First-principles data

With r²SCAN, we obtain for AgCaAsO4 (#63) an As-site V_zz of 2.24 ×10²¹ V/m², an arsenic electric field gradient (EFG) asymmetry parameter of 0.53, an As quadrupolar coupling magnitude of 16.9 MHz and a highest pure quadrupole resonance frequency of arsenic of 8.82 MHz. Calculations on Au7Cu5Y (#44) with r²SCAN yield an Y-site V_zz of -0.98 ×10²¹ V/m² and an yttrium electric field gradient (EFG) asymmetry parameter of 0.52. Calculations on Sc2Gd2Ge2C (#139) with r²SCAN yield a Gd-site V_zz of -16.5 ×10²¹ V/m², a gadolinium electric field gradient (EFG) asymmetry parameter of 0.01, a Gd quadrupolar coupling magnitude of 505 MHz, a highest pure quadrupole resonance frequency of gadolinium of 253 MHz, a Sc-site V_zz of -11.6 ×10²¹ V/m² and a scandium electric field gradient (EFG) asymmetry parameter of 0.00. With r²SCAN, we obtain for Y2Ni3AuGe4 (P-4m2) an Y-site V_zz of 1.84 ×10²¹ V/m² and an yttrium electric field gradient (EFG) asymmetry parameter of 0.40.